{"compound": "interstitial H in a-InGaZnO4 cooled at a rate of 3 K ps⁻¹", "system": "averaged across sites", "method": "HSE06 (relaxed in HSE06) + transition-state theory with r2SCAN prefactors", "remark": "a learned potential made the glass; not checked against measurements; leaves out hops that are too fast for the theory, which lowers the mean", "log10 of the intersite proton jump rate in Hz at 400 °C, lowest-barrier hop between O sites, charge state +1": 8.3}